With DFT-PBEsol, we obtain for a Geᵢ× center in La₂Co₂GeSi (P4mm, #99) (24-atom cell, from the pure elements) a defect formation enthalpy ΔH_f of 1.4 eV.